Calculated properties

## Pb2BiTaO6 (C2/m)
PBEsol results
minimum first-shell distance around Pb: 2.488 angstrom
longest Pb bond length in the first coordination shell: 2.658 angstrom

## PbGe$_{2}$Si$_{5}$ (Pmm2), +2.4% uniaxial strain along [001]
r2SCAN results
remark: doubtful: the k-mesh, or the interpolation on it, may be too coarse
minimum first-shell distance around Pb: 2.621 angstrom

## PbH$_{4}$ (C2/c)
HSE06+D3 results
minimum first-shell distance around Pb: 1.749 angstrom
longest Pb bond length in the first coordination shell: 1.751 angstrom